First-principles data

## bare ruthenium(0001), reaction Ru(tmm)(CO)3 → Ru(tmm)(CO)2* + CO* (Ru(tmm)(CO)3 = tricarbonyl(trimethylenemethane)ruthenium) at a full inhibitor layer of benzenethiol (bound by PhSH → C6H5* + S* + ½ H2; 1.9 per nm²), slab cell with a surface area of 1.57 nm²
r2SCAN+rVV10 results
remark: the inhibitors move aside, over an unknown barrier
shorter of the two reacting Ru-C distances at the TS: 1.98 Å
reacting Ru-C distance at the transition state (longer of two): 2.76 Å
interatomic distance of the reacting Ru–Ru pair in the TS geometry: 2.81 Å

## bare TiN(100), reaction Ru(dmbd)(CO)3 → Ru(dmbd)(CO)2* + CO* (Ru(dmbd)(CO)3 = tricarbonyl(2,3-dimethylbutadiene)ruthenium) at a full inhibitor layer of aniline (bound by aniline → C6H6N* + ½ H2; 4.5 per nm²), less one molecule per cell,, 1.78 nm² cell
r2SCAN+rVV10 results
Ru–C distance of the forming or breaking bond in the activated complex: 2.53 Å
C–Ti distance of the forming or breaking bond in the activated complex: 2.27 Å

## bare tungsten(110), reaction Ru(tmm)(CO)3 → Ru(tmm)(CO)2* + CO* (Ru(tmm)(CO)3 = tricarbonyl(trimethylenemethane)ruthenium) at a full inhibitor layer of butanal (bound by butanal → C4H7O* + ½ H2; 4.0 per nm²), less one molecule per cell,, slab cell with a surface area of 1.48 nm²
r2SCAN+rVV10 results
remark: the inhibitors move aside, over an unknown barrier
Ru–C distance of the forming or breaking bond in the activated complex: 1.95 Å
Ru–W distance of the forming or breaking bond in the activated complex: 2.65 Å
C–W distance of the forming or breaking bond in the activated complex: 2.47 Å

## bare copper(111), reaction Ru(tmm)(CO)3 → Ru(tmm)(CO)2* + CO* (Ru(tmm)(CO)3 = tricarbonyl(trimethylenemethane)ruthenium) at a full inhibitor layer of 1-hexyne (bound by BuCCH → C6H9* + ½ H2; 6.1 per nm²), less one molecule per cell,, slab cell with a surface area of 1.48 nm²
r2SCAN+rVV10 results
remark: the inhibitors move aside, over an unknown barrier
Ru–C distance of the forming or breaking bond in the activated complex: 2.86 Å
C–Cu distance of the forming or breaking bond in the activated complex: 2.30 Å